When C7H5P in Pc, No. 7 is calculated with HSE06+D3, the compression modulus is 7 GPa.
When Li2NiIn in F-43m is calculated with PET-OMat-S (machine-learned potential), the compression modulus is 57 GPa.
When Zn4SSe2Te in I-42m is calculated with DFT (PBEsol), the compression modulus is 64 GPa.
When BaTaRhO6 in P312, No. 149 is calculated with MACE-MPA-0 (machine-learned potential), the compression modulus is 79 GPa.
When AsSeCl in P21/m, No. 11 is calculated with rev-vdW-DF2, the compression modulus is 25 GPa.
We ran SevenNet-l3i5 (machine-learned potential) on Nb3VO8 in Pmmm and found that its compression modulus is 177 GPa.
When Zr2WTi2C5 in R3m is calculated with PET-OMat-S (machine-learned potential), the compression modulus is 250 GPa.
When GeSn11 in P31m is calculated with GFN1-xTB (tight binding), the compression modulus is 60 GPa.
When Ti2RuSi2 in P4/mbm is calculated with PET-OMAD-S (machine-learned potential), the compression modulus is 167 GPa.
We ran EAM (force field) on Ag9Cu in P4/m, No. 83 and found that its compression modulus is 111 GPa.
We ran MACE-MPA-0 (machine-learned potential) on GaAl4P2As3 in I-4m2 and found that its compression modulus is 86 GPa.
When PdCu6Al7 in P2/m, No. 10 is calculated with DFT (PBEsol), the compression modulus is 136 GPa.
We ran r2SCAN meta-GGA on Bi2CN2O2 in P-3m1, No. 164 and found that its compression modulus is 106 GPa.
We ran DFT (PBEsol) on GaAl2Bi3 in P3m1, No. 156 and found that its compression modulus is 43 GPa.
When K2MgCl2Br2 in I4/mmm, No. 139 is calculated with PET-OMat-S (machine-learned potential), the compression modulus is 20 GPa.
We ran r²SCAN+D3(BJ) on TiSn2NbS8 in P3m1 and found that its compression modulus is 40 GPa.
We ran DFT (PBEsol) on La2LuSn2 in Immm, No. 71 (on the lattice of La2ScSn2) and found that its compression modulus is 67 GPa.
When TaIr2Co in Ama2, No. 40 is calculated with HSE06 hybrid DFT, the compression modulus is 332 GPa.
When Ca2SnN2 in C2/m, No. 12 is calculated with r2SCAN meta-GGA, the compression modulus is 81 GPa.
When MnFeCoNi5 in P4/mmm, No. 123 is calculated with PET-OMat-S (machine-learned potential), the compression modulus is 180 GPa.
We ran SevenNet-0 (machine-learned potential) on NiCo2Ga3 in P4/mmm (remark: doubtful: it relaxed to a cell whose proportions differ from the given one's by over 8%) and found that its compression modulus is 170 GPa.
When WRu8 in I4/mmm, No. 139 is calculated with GFN1-xTB (tight binding), the compression modulus is 219 GPa.
We ran SevenNet-l3i5+D3(BJ) (machine-learned potential) on C12H10Cl2ZnN2O4 in P-1, No. 2 and found that its compression modulus is 24 GPa.
When Pt3Co3Al2 in Pmmm, No. 47 is calculated with EAM (force field) (remark: doubtful: it relaxed to a cell whose proportions differ from the given one's by over 8%), the compression modulus is 198 GPa.
When RbBaHgBi in F-43m, No. 216 is calculated with DFT (PBEsol), the compression modulus is 23 GPa.
We ran rev-vdW-DF2 on NTe in Cmcm, No. 63 (started as Cmcm) and found that its compression modulus is 37 GPa.
We ran DFT (PBEsol) on Pd2AgGe in P4/mmm, No. 123 and found that its compression modulus is 162 GPa.
When WTa5Al2 in P-4m2, No. 115 is calculated with MACE-MPA-0 (machine-learned potential), the compression modulus is 197 GPa.
We ran MACE-MPA-0 (machine-learned potential) on InB4PSb4 in I-4, No. 82 and found that its compression modulus is 93 GPa.
We ran r2SCAN meta-GGA on InGa3P2Sb2 in Cmm2, No. 35 and found that its compression modulus is 63 GPa.
We ran MACE-MPA-0 (machine-learned potential) on Hf4GaC3 in P63/mmc, No. 194 and found that its compression modulus is 178 GPa.
We ran MACE-MPA-0 (machine-learned potential) on Hf4C3O in Cmmm, No. 65 and found that its compression modulus is 266 GPa.